Calculated properties

Q: What does DFT (PBEsol) give for Sr2TeF2 in I4/mmm?
A: The E_f is -3.1 eV per atom.

Task: estimate the DFT-LDA result for Hg2CdMg3Se2Te4 in P1 (remark: doubtful: it includes the strain energy of another functional's geometry).
Answer: E_f -0.6 eV per atom